First-principles data

KCuC2 (P4/mmm, no. 123); r²SCAN+SOC; me*: 0.52 m_0
Cu2AlGaCl8 (C2, no. 5); r²SCAN+D4+SOC (remark: doubtful: it relaxed to a cell whose proportions differ from the given one's by over 8%); me*: 0.57 m_0
BaSrZnB2O6 (Cm, no. 8); mTASK; me*: 0.52 m_0
Cs4AuBr3 (Cmmm, no. 65); r2SCAN; me*: 0.65 m_0
Rb3ClBr2 (P-3m1, no. 164); LDA; me*: 0.36 m_0
Al2GeTe (I-42d, no. 122); r2SCAN (remark: doubtful); me*: 0.33 m_0
BaSrAuBi (F-43m, no. 216); r2SCAN; me*: 0.15 m_0
Cs2RbKCl3F (Pm, no. 6); r2SCAN; me*: 0.45 m_0
LaZnPO (R-3m); r2SCAN; me*: 0.29 m_0
RaGa2Br6 (R3, no. 146); LAK; me*: 1.20 m_0
CdZn3S3Te (Cm, no. 8); mTASK; me*: 0.23 m_0
KTlSn2Br6 (R3); PBEsol; me*: 0.44 m_0
Hg3ZnSe4 (I-42m, no. 121); HSE06; me*: 0.03 m_0
BaMg2P2O8 (R-3, no. 148); N12; me*: 0.47 m_0
BeCdZn2Se4 (R3m, no. 160); HSE06; me*: 0.15 m_0
Fr2Rb6Te3Se (Fmm2, no. 42); MS0; me*: 0.33 m_0